DFT results

Calculations on trigonal Bi1 Ga1 O6 W1 (P-31c) with r2SCAN yield a modulus of volume elasticity of 145 GPa. With r2SCAN+rVV10, we obtain for monoclinic Ba2 Bi1 Ga1 O1 (P21/m) a frequency of the highest phonon mode of 514 cm⁻¹, a maximum ωLO(Γ) of 514 cm⁻¹, an average phonon wavenumber of 139 cm⁻¹, a Debye temperature from the mean phonon frequency of 266 K, a largest gap in the phonon spectrum of 140 cm⁻¹ and an E_ZPE of 25.8 meV atom⁻¹. With r2SCAN with spin–orbit coupling, we obtain for holes in monoclinic N1 O1 S2 Y3 (C2/m) a Seebeck coefficient S at T = 300 K and doping concentration 1e+18 cm⁻³ of 564 μV/K, a Seebeck coefficient S at T = 300 K and doping concentration 1e+19 cm⁻³ of 366 μV/K, a Seebeck coefficient S at T = 300 K and doping concentration 1e+20 cm⁻³ of 175 μV/K and a Seebeck coefficient S at T = 300 K and doping concentration 1e+21 cm⁻³ of 54 μV/K. With r2SCAN, we obtain for rhombohedral Dy1 O6 Rh1 Sr3 (R-3c) a shortest Rh–O bond length of 2.08 Å, a shortest Dy–O bond length of 2.27 Å and a shortest Sr–O bond length of 2.52 Å. With r2SCAN with spin–orbit coupling, we obtain for Heusler Ru2TiSn (Fm-3m) (remark: The undoped crystal's own electrons and holes change the coefficient by 10 μV/K or more up to 10¹⁹ per cm³ at 300 K, up to 10¹⁹ at 600 K and up to 10²⁰ at 900 K, and the second set's often at heavier doping and lower temperature too. Those values hang on the gap, and on giving electrons and holes the same relaxation time. HSE06 gives these bands a gap of 0.66 eV) a thermoelectric power of the undoped crystal at 300 K of 157 μV/K, a thermoelectric power of the undoped crystal at 600 K of 90 μV/K and a thermoelectric power of the undoped crystal at 900 K of 74 μV/K. With r2SCAN with spin–orbit coupling, we obtain for electrons in rhombohedral yttrium orthoscandate (R-3) a Seebeck coefficient S at T = 300 K and doping concentration 1e+18 cm⁻³ of -703 μV/K, a Seebeck coefficient S at T = 300 K and doping concentration 1e+19 cm⁻³ of -505 μV/K, a Seebeck coefficient S at T = 300 K and doping concentration 1e+20 cm⁻³ of -309 μV/K and a Seebeck coefficient S at T = 300 K and doping concentration 1e+21 cm⁻³ of -132 μV/K. With r2SCAN, we obtain for monoclinic Cu1 La2 S4 (P21/c) a ν of the strongest IR band of 212 cm⁻¹, an IIR of the strongest band of 359 km/mol, a total IR intensity of 2827 km/mol and a max. polar LO freq. of 336 cm⁻¹. With r2SCAN+rVV10 and r2SCAN, we obtain for rhombohedral Bi2 Sb2 Se3 Te3 (R3m) a largest squared electromechanical coupling factor for thickness-shear vibration of 0.8 %, a maximum e31,f of 0.36 C/m² and a largest piezoelectric energy harvesting (PEH) figure of merit of 0.16 GPa. Calculations on tetragonal Be1 Hg1 Te2 (I-42d) with r2SCAN and r2SCAN+rVV10 (remark: signs depend on the cell's orientation) yield a r63^el of -3.93 pm/V and a r41^el of -4.38 pm/V. With r2SCAN, we obtain for Mg2TaN3 (C2/c) (at 300 K) a 100 × F_cubic/F_harmonic at classical thermal displacements of 13, a percentage contribution of four-phonon processes to the scattering of heat-carrying phonons of 3 and a tunnelling contribution as a percentage of thermal conductivity of 2. With r2SCAN+U, we obtain for triclinic B2 Fe1 O4 (P-1) a mean onsite force constant of the iron atoms of 155 N/m, a mean onsite force constant of the boron atoms of 495 N/m and a mean onsite force constant of the oxygen atoms of 378 N/m. Calculations on holes in NaLa2TaO6 (P21/c) with HSE06 with spin–orbit coupling yield a Seebeck coefficient S at T = 300 K and doping concentration 1e+18 cm⁻³ of 752 μV/K, a Seebeck coefficient S at T = 300 K and doping concentration 1e+19 cm⁻³ of 553 μV/K, a Seebeck coefficient S at T = 300 K and doping concentration 1e+20 cm⁻³ of 355 μV/K and a Seebeck coefficient S at T = 300 K and doping concentration 1e+21 cm⁻³ of 162 μV/K. Calculations on clinopyroxene ZnSiO3 (C2/c) with r2SCAN yield a valence band edge slope dE_v/dT at 300 K with fixed lattice parameters of 0.50 meV/K, a ZPR_v at fixed lattice constants of 371 meV and a fixed-lattice ΔE_VBM(300 K) of 456 meV. Calculations on tetragonal H2 Ra2 Te1 (I4/mmm) (at a temperature of 300 K) with r2SCAN+rVV10 yield a lattice thermal conductivity κL of 2.6 W/(m K), a lattice thermal conductivity without isotope scattering of 2.6 W/(m K), a κL at 100 nm grain size of 1.9 W/(m K), a lattice thermal diffusivity of 2.4 mm²/s, an isochoric heat capacity Cv of 1.07 MJ/(m³ K) and an anharmonic phonon linewidth as a percentage of phonon frequency (weighted by heat capacity) of 2.6. With r2SCAN, we obtain for γ-calcium metaphosphate (Cc) (remark: signs depend on the cell's orientation) a r23 (ionic) of 0.28 pm/V, a r53 (ionic) of 0.17 pm/V, a r11 (ionic) of -0.24 pm/V, a r42 (ionic) of -0.16 pm/V, a r21 (ionic) of -0.12 pm/V and a r51 (ionic) of 0.16 pm/V. Calculations on tetragonal Fe1 O20 Ru4 Sr10 (I4/m) with r2SCAN+U (remark: without LO-TO splitting) yield a highest Γ-point phonon frequency of 750 cm⁻¹. Calculations on orthorhombic Ni1 Si1 V1 (Pnma) with r2SCAN (remark: without LO-TO splitting) yield a highest Γ-point phonon frequency of 434 cm⁻¹. Calculations on orthorhombic Cd1 Hg3 Se4 (Pmn21) with r2SCAN with spin–orbit coupling (remark: The undoped crystal's own electrons and holes change the coefficient by 10 μV/K or more up to 10¹⁹ per cm³ at 300 K, up to 10²⁰ at 600 K and up to 10²⁰ at 900 K, and the second set's often at heavier doping and lower temperature too. Those values, of which some even have their sign reversed, hang on the gap, and on giving electrons and holes the same relaxation time. r2SCAN can close a real gap. HSE06 gives these bands a gap of 0.21 eV) yield an intrinsic S at T = 300 K (DOS scattering model) of -72 μV/K, an intrinsic S at T = 600 K (DOS scattering model) of -53 μV/K and an intrinsic S at T = 900 K (DOS scattering model) of -46 μV/K. Calculations on Cs3AlO3 (P21/c) with r2SCAN yield a max. polar LO freq. of 781 cm⁻¹. With r2SCAN, we obtain for BaRuIrO6 (P312) (at 300 K) a median mean free path (MFP) of heat-conducting phonons of 17 nm, a median heat-carrier speed of 2.3 km/s and a median phonon scattering time for heat-carrying modes of 8.5 ps. Calculations on Heusler Pd2MnAl (Fm-3m) with r2SCAN (remark: without LO-TO splitting) yield a highest Γ-point phonon frequency of 254 cm⁻¹. With r2SCAN, we obtain for Bi3AlO6 (Cmc21) a shortest Al–O bond length of 1.75 Å and a shortest Bi–O bond length of 2.18 Å. With r2SCAN with spin–orbit coupling, we obtain for electrons in cubic ruthenium diselenide (Pa-3) (remark: The undoped crystal's own electrons and holes change the coefficient by 10 μV/K or more up to 10¹⁸ per cm³ at 600 K and up to 10¹⁹ at 900 K, and the second set's often at heavier doping and lower temperature too. Those values hang on the gap, and on giving electrons and holes the same relaxation time. r2SCAN usually makes a gap too narrow. HSE06 gives these bands a gap of 1.24 eV) a maximum PF/τ at 300 K of 2.3 ×10¹⁰ W/(m K² s), a maximum PF/τ at 600 K of 6.2 ×10¹⁰ W/(m K² s) and a maximum PF/τ at 900 K of 11 ×10¹⁰ W/(m K² s). Calculations on blödite (Na2Mg(SO4)2·4H2O) with r2SCAN yield a max. polar LO freq. of 3542 cm⁻¹. With r2SCAN, we obtain for double perovskite Ca2InSbO6 (at a temperature of 600 K) a cutoff frequency for 50% of the phonon heat transport in 100 nm grains of 78 cm⁻¹ and a cutoff frequency for 90% of the phonon heat transport in 100 nm grains of 385 cm⁻¹. Calculations on orthorhombic O4 S3 Sc4 (Amm2) with r2SCAN (remark: without LO-TO splitting) yield a highest Γ-point phonon frequency of 600 cm⁻¹. With r2SCAN, we obtain for BaGe2P2 (P42mc) (remark: signs depend on the cell's orientation) an EO coefficient r33 of -3.46 pm/V, an EO coefficient r51 of -0.77 pm/V and an EO coefficient r13 of -0.35 pm/V. Calculations on rhombohedral Au1 Ga1 O2 (R-3m) (at a temperature of 600 K) with r2SCAN yield a median mean free path (MFP) of heat-conducting phonons of 22 nm, a median heat-carrier speed of 2.8 km/s and a median phonon scattering time for heat-carrying modes of 8.5 ps. Calculations on orthorhombic As1 P1 Sr2 Zn1 (Cmc21) with r2SCAN and r2SCAN+rVV10 (remark: signs depend on the cell's orientation) yield a r42 (ionic) of -0.37 pm/V, a r13 (ionic) of 0.41 pm/V, a r23 (ionic) of 0.85 pm/V, a r51 (ionic) of 0.02 pm/V and a r33 (ionic) of -1.35 pm/V. With r2SCAN, we obtain for orthorhombic rubidium dysprosium double sulfate (Pnna) a 1D u_rms(Rb) at 0 K of 0.053 Å, a 1D u_rms(Dy) at 0 K of 0.033 Å, a 1D u_rms(S) at 0 K of 0.042 Å and a 1D u_rms(O) at 0 K of 0.060 Å. Calculations on Cu2InCrO4 (P-3m1) with r2SCAN+U yield a u_rms of Cu along c at 298 K of 0.063 Å, a square root of the mean-square displacement (MSD) of Cu along an axis normal to c at 298 K of 0.128 Å, a u_rms of In along c at 298 K of 0.089 Å, a square root of the mean-square displacement (MSD) of In along an axis normal to c at 298 K of 0.063 Å, a u_rms of Cr along c at 298 K of 0.065 Å and a square root of the mean-square displacement (MSD) of Cr along an axis normal to c at 298 K of 0.061 Å. With r2SCAN+U, we obtain for trigonal Ag2 Fe1 O4 Sc1 (P-3m1) (at a temperature of 600 K) a cutoff frequency for 50% of the phonon heat transport in 100 nm grains of 122 cm⁻¹ and a cutoff frequency for 90% of the phonon heat transport in 100 nm grains of 304 cm⁻¹.